Calculated properties

Q: What does rev-vdW-DF2//r2SCAN+rVV10 give for the reaction P(SiH3)3(g) → P(SiH3)2* + SiH3* (dissociative adsorption; the two halves go to facing atoms of two dimer rows) at whichever two nearby dimer atoms give the lowest path (bare Ge and bare Ge) on clean (001) surface of germanium with 2×1 periodicity (2.56 nm² simulation cell) (remark: r2SCAN+rVV10 missed its lab check on barriers)?
A: The activation barrier (from the adsorbed state) is 0.30 eV, the transition-state energy (relative to the separated reactants) is -0.94 eV and the reverse barrier is 0.34 eV.

Q: What does r2SCAN on r2SCAN+rVV10 geometries give for P-3m1 HfS₂ doped with 3.1×10^20 cm^-3 N on S sites (1.04% substitution) (layered bulk crystal, periodic neutral dopants, pristine r2SCAN+rVV10 cell, no SOC) (remark: not checked against measurements)?
A: The band velocity relative to the undoped band's (corrected for the array's band folding, at the Fermi surface) is 0.98, the spectral weight kept by the unfolded band (at the Fermi surface) is 93 %, the share of the band on N (at the Fermi surface) is 0.1 % and the share of the band on the replaced atom before doping (at the Fermi surface) is 1.0 %.

Task: estimate the DFT-HSE06 result for F replacing C neighboring Ti replacing Si (FC–TiSi) in 4H-SiC (4H polytype, charge 0, spin 1/2, on the hexagonal site of Si and the quasi-cubic site of C, about Cs symmetry, nucleus: Si with 4 C at 1.87 to 1.90 Å, 3.25 Å from the atom with the most spin, mean of 2 alike) (remark: the isotropic part lacks core polarization).
Answer: principal ²⁹Si hyperfine value (smallest in size) -8.65 MHz, principal ²⁹Si hyperfine value (middle in size) -8.88 MHz and principal ²⁹Si hyperfine value (largest in size) -10.7 MHz

Task: estimate the DFT-r2SCAN result for cleavage along a (100) plane doped with Cu at Ti sites in cubic TiN (Fm3̄m, cubic) (Cu at 2.79 atoms per nm² = 1 per 4 primitive cells of the plane, no net charge, fracture between atomic planes spaced 2.12 Å, Ti+N-terminated on both sides) (remark: not checked against measurements).
Answer: change in the rigid work of separation per Cu atom (from the pure crystal's) -0.51 eV, peak traction (in rigid separation) 29.1 GPa and relative change in the peak traction (from the pure crystal's) -9.1 %

Q: What does rev-vdW-DF2 give for the band of the antisymmetric C-H stretch of CH2 bonded to C and Zn (mixed with the antisymmetric C-H stretch of CH3 bonded to C; one mode per cell) at the reacting site before the step ZnEt* → Zn* + Et* (earlier: ZnEt2 dissociates at its bond to Et) on clean Ir(111) (slab model with a cell area of 1.0 nm²) (remark: not checked against measurements)?
A: The infrared intensity (per cell, field normal to the surface) is 0.2 km/mol.

Q: What does DFT-HSE06 give for Ir replacing Al (IrAl) in cubic ordered AlSb₀.₁₂₅As₀.₈₇₅ (F4̄3m, cubic) (site 16e of an ordered alloy, neighbours 3×As and 1×Sb, ⟨d⟩ = 2.49 Å) (remark: a charge may not be stable)?
A: The highest stable charge is 2 e.

Task: estimate the TASK result for a near-interface As vacancy at Al₂O₃ on As-terminated In₀.₅Ga₀.₅As(001) (1.1 Å into the In0.5Ga0.5As from interface 1, the upper As-terminated (001) face of In0.5Ga0.5As against Al2O3, at a site bonded to 1 Al + 1 Ga + 1 In) (remark: one site in one model; a metastable level in HSE06; not converged with the cell's size; the same calculation in HSE06 missed its lab check).
Answer: transition level above valence band of In0.5Ga0.5As (+3/+2) 0.24 eV

Task: estimate the r2SCAN+rVV10 result for the Co monomer on Mo(110) with a quarter of the first-layer atoms replaced by Cr (remark: this method missed its lab check on metal adatoms; functionals disagree on its spin; the added element's arrangement is assumed).
Answer: adsorption energy from the free atom (negative if bound) -4.217 eV

Q: What does DFT-HSE06 give for Ba on Zr's site in monoclinic ZrO2 (P21/c) (charge -1, spin 1/2, about C1 symmetry, nucleus: O with 2 Zr at 2.01 to 2.08 Å, 1 O at 2.05 Å and 1 Ba at 2.46 Å, 2.05 Å from the atom with the most spin) (remark: this charge is never the stable one)?
A: The net p spin on the atom (in its PAW sphere) is 0.389 electrons.

Q: What does r2SCAN+rVV10//rev-vdW-DF2 give for the reaction HgI₂(cr) = HgI₂(g) (layered, space group P42/nmc, Z = 8 per primitive cell) (remark: the same calculation in rev-vdW-DF2 missed its lab check on differences between like compounds)?
A: The static sublimation energy (no vibrations) is 89.9 kJ/mol and the sublimation enthalpy at 298 K is 86.2 kJ/mol.

Q: What does PBEsol ΔSCF on r2SCAN+rVV10 geometries give for a surface Ge atom (bonded to 2 Cl, Si and Ge; 2.1 Å below the adsorbate-free surface's top heavy atom) beside intact adsorbed O2 on dimerized (100) surface of Si₀.₅Ge₀.₅ with (2×1) periodicity and one chlorine atom adsorbed on each dimer atom (adsorption density 0.82 nm⁻²) (remark: one random arrangement of the alloy; a 3p hole stands in for the 3d one; at best metastable, as a reacted form is lower; a bond of the surface opens; less sure, as electrons probably drifted into a level that the hole pulls down)?
A: The core-level Ge 3d5/2 binding energy (from the vacuum level of the adsorbate-free surface, calibrated to one measured line) is 36.37 eV and the core-level Ge 3d5/2 binding-energy shift (relative to the substrate's own line) is 1.41 eV.

Q: What does PBEsol on HSE06 geometries give for Cd replacing Ge (CdGe) in argutite (GeO₂) (charge 0, spin 1, about D2h symmetry, nucleus: O with 2 Ge at 1.84 to 1.87 Å and 1 Cd at 2.06 Å, 2.06 Å from the atom with the most spin, mean of 4 alike) (remark: not a gapped ground state in this method)?
A: The isotropic ¹⁷O hyperfine coupling a is -15.1 MHz, the axial ¹⁷O hyperfine coupling b (A∥ = a + 2b) is -16.4 MHz, the quadrupole coupling eQVzz/h of ¹⁷O is 8.41 MHz and the net spin on the atom (in its Voronoi cell) is 0.207 electrons.

Q: What does optB88-vdW//rev-vdW-DF2 give for SiHCl* → SiH* + Cl* on Co/Si-terminated CoSi₂(110) (remark: the same calculation in rev-vdW-DF2 missed its lab check)?
A: The activation barrier from the adsorbed reactant is 0.37 eV.

Task: estimate the PBEsol ΔSCF on r2SCAN+rVV10 geometries result for an F atom (bonded to C; F-C 1.36 Å; one of 4 alike) of intact adsorbed hexafluorobutadiene on clean Cu(111) (adsorption density 1.14 nm⁻²) (remark: not checked against measurements).
Answer: core-level F 1s binding-energy shift (relative to F bonded to C in gaseous C4F6, F-C 1.31 Å, after adding the adsorbate-free surface's work function) -3.97 eV

Task: estimate the RPBE//rev-vdW-DF2 result for Al(CH₃)₃* dissociation to Al(CH₃)₂* and CH₃* on Al–Rh-terminated RhAl(110) with an adlayer of 15.8 Al atoms nm⁻² (periodic surface cell of 1.01 square nanometres) (remark: this method puts whole depositions too far uphill; the surface itself rearranges).
Answer: reaction energy (each species adsorbed separately) -0.31 eV

Q: What does DLPNO-CCSD(T)/CBS//B3LYP-D4 plus ωB97M-V/SMD solvation with no outer waters and a literature proton hydration energy give for the aqueous equilibrium [Pt(C2HO4)(H2O)3]⁺ ⇌ [Pt(C2O4)(H2O)2] + H2O + H⁺ (ligand, in any protonation state: oxalate) (remark: the same calculation in ωB97M-V/SMD missed its lab check; the method's mean absolute error on like measurements is 4.4 log units)?
A: The pKa at 25 °C is -8.4.

Task: estimate the DFT-r2SCAN result for interstitial Si in InAlP2 (P-4m2).
Answer: distance from the Si atom to its nearest neighbour, P (charge +3) 2.30 Å, distance from the Si atom to its nearest neighbour, P (charge 0) 2.26 Å, distance from the Si atom to its nearest neighbour, P (charge -1) 2.25 Å and distance from the Si atom to its nearest neighbour, P (charge -2) 2.25 Å

Task: estimate the RPBE//r2SCAN+rVV10 result for the ligand transfer Cl* + H(Me2amd) → Me2amd* + HCl (Me2amd = N,N'-dimethylacetamidinate), which hands Me2amd to a top Hf atom (originally bonded to 4 O and 3 Cl) on chlorinated monoclinic HfO2(-111), with 9.2 Cl per nm² (1.31 nm² cell) (remark: r2SCAN+rVV10 missed its lab check on barriers; a lower path may exist; a surface atom is also pulled from its site; includes a rearrangement after desorption; includes the strain of a crowded layer; the saddle may be that of another motion).
Answer: overall barrier (largest rise from any state to a later one, desorption included) 2.32 eV

Task: estimate the r2SCAN+rVV10 result for polar orthorhombic (Pca21) HfO2 with Ca on 6.25% of the cation sites and Ta on 12.5% of the cation sites (stress-free, one quasi-random Hf26Ta4Ca2O64 cell) (remark: the atoms moved further after the cell was relaxed, which leaves some stress).
Answer: mean Born effective charge of Ta 6.16 e, mean Born effective charge of Hf 5.23 e, mean Born effective charge of Ca 2.57 e and mean Born effective charge of O -2.59 e

Task: estimate the RPBE result for cubic ZnTe (F4̄3m, cubic).
Answer: lattice constant a 6.266 Å
As measured, ZnTe (F-43m) has a = 6.09 Å (zincblende, 300 K).

Q: What does DFT-PBEsol give for orthorhombic Ca₅Sn₄O₁₃ (Cmc2₁, orthorhombic) (remark: not checked against measurements)?
A: The static dielectric constant (at 0 K) is 16.2.

Task: estimate the harmonic transition-state theory on r2SCAN+rVV10//rev-vdW-DF2 result for the reaction Si3H8* + Cl* → SiH3SiH2SiH2* + HCl* on Ni-terminated δ-Ni2Si(100) (axes b < a < c) precovered with 5.7 Cl per nm² (periodic surface cell of 1.05 square nanometres) (remark: the same calculation in rev-vdW-DF2 missed its lab check on clean surfaces' barriers; an adsorbed state may be short-lived; an adsorbate has partly split; the barrier may be too high, as the path starts above the reactants' lowest state; the layer rearranges into a higher form than its reference, and a lower one may exist; close to its periodic image, so may depend on the cell's size).
Answer: log10 of the backward rate constant in s⁻¹ (300 °C, per site at unit coverages) -2.5

Task: estimate the r2SCAN on r2SCAN+rVV10 geometries result for an In atom (bonded to 3 C, and to N of the surface) of intact adsorbed InMe3 on bare GaN(10-10) (coverage 1.01 per nm²) (remark: at best metastable, as a reacted form is lower).
Answer: Bader charge of In (ground state) 1.26 e, Bader charge of In (with the core hole, counting its charge) 1.59 e and adsorbate's gain of Bader electrons with the core hole (which overstates the charge transfer) 0.25

Task: estimate the DFT-r2SCAN result for solute K atoms in cubic Rh (Fm3̄m, cubic) (remark: this method missed its lab check on differences between solutes).
Answer: equilibrium activation energy of diffusion by vacancies, from its most stable site 2.88 eV

Q: What does r2SCAN with half a core hole give for an O atom (neighbours Zn at 2.01 Å (which has 4 O), Zn at 2.04 Å (5 O), In at 2.12 Å (5 O), In at 2.15 Å (5 O); 2.12 Å from the defect) at an O vacancy (charge +2; the missing O was bonded to 1 In, 1 Ga and 2 Zn; nearest metals Zn at 1.8 Å, In at 2.1 Å, Zn at 2.5 Å, Ga at 2.7 Å and Zn at 3.1 Å) in amorphous In-Ga-Zn oxide (In:Ga:Zn = 2:1:3) (1 eV broadening, energy scale calibrated to ZnO's measured peak) (remark: not checked against measurements; a learned potential made the glass; includes a lasting rearrangement of the glass)?
A: The peak cross-section of the O K-edge absorption (1st of 5 peaks) is 1.05 Mb, the peak cross-section of the O K-edge absorption (2nd of 5 peaks) is 0.60 Mb, the peak cross-section of the O K-edge absorption (3rd of 5 peaks) is 0.58 Mb, the peak cross-section of the O K-edge absorption (4th of 5 peaks) is 0.71 Mb and the peak cross-section of the O K-edge absorption (5th of 5 peaks) is 0.58 Mb.

Task: estimate the vdW-DF2 result for SiH2(NEt2)2 adsorbed on W(110), with half a layer of O in threefold hollows (2×1) (molecular adsorption, coverage 0.59 nm⁻²) (remark: at best metastable, as a reacted form is lower in r2SCAN+rVV10).
Answer: shortest bond from adsorbate Si to surface W 2.72 Å

Q: What does ωB97M-V/SMD//B3LYP-D4 give for the first intermediate in the aqueous cleavage of the Ge-Si bond of GeH2F-SiH3 (a cluster model of SiGe) by OH⁻ (3 further explicit waters, etchant at 1 mol/L, associative path; at this point: adduct)?
A: The Ge-Si Wiberg bond order (bond to the leaving group) is 0.97, the intrinsic atomic orbital charge on the central Ge is 0.67 e, the intrinsic atomic orbital charge on the leaving Si is 0.40 e and the Ge-O Wiberg bond order (new bond) is 0.54.

Task: estimate the RPBE on r2SCAN geometries result for the Re interstitial (Reᵢ) in cubic NiSi₂ (Fm3̄m, cubic) (remark: not checked against measurements).
Answer: solution energy (against bulk Re) 0.82 eV

Task: estimate the DFT-r2SCAN result for an O atom (bonded to 2 Ga and 1 Zn; 3.97 Å from the defect) at an O vacancy (charge 0; the missing O was bonded to 3 Zn; nearest metals Zn at 1.6 Å, Zn at 1.7 Å, Zn at 2.1 Å, Zn at 3.0 Å and Zn at 3.0 Å) in a-InGaZnO (In:Ga:Zn = 1:1:4) (remark: such values missed their lab check; a learned potential made the glass).
Answer: quadrupole coupling C_Q of ¹⁷O 4.32 MHz and field-gradient asymmetry η 0.39

Q: What does DFT-HSE06 give for Sc on Si's site in β-Si3N4 (P63/m) (charge 0, spin 1/2, about Cs symmetry, nucleus: Si with 4 N at 1.71 to 1.74 Å, 1.74 Å from the atom with the most spin, the lower in isotropic coupling's size of 2 such) (remark: the isotropic part lacks core polarization)?
A: The principal ²⁹Si hyperfine value (smallest in size) is 23.7 MHz, the principal ²⁹Si hyperfine value (middle in size) is 24.0 MHz and the principal ²⁹Si hyperfine value (largest in size) is 24.8 MHz.

Task: estimate the binary-encounter-Bethe (BEB) theory on G0W0 levels//ωB97X-D3(BJ) result for gaseous P(O)H2 (name: dihydridooxophosphorus) (remark: not checked against measurements).
Answer: total electron-impact ionization cross section at 70 eV 5.65 Å², total electron-impact ionization cross section at 100 eV 5.54 Å², total electron-impact ionization cross section at 200 eV 4.44 Å², total electron-impact ionization cross section at 500 eV 2.63 Å² and total electron-impact ionization cross section at 1000 eV 1.60 Å²

Q: What does r2SCAN+rVV10 with HSE06 band edges give for the H interstitial (Hᵢ) in rhombohedral Bi₃SbTe₆ (R3̄m, rhombohedral) (ordered alloy) (remark: a lower state may be missing; spin-orbit coupling matters here, and is left out; this method missed its lab check)?
A: The transition level above valence band (+1/-1) is 0.46 eV and the transition level below conduction band (+1/-1) is 0.24 eV.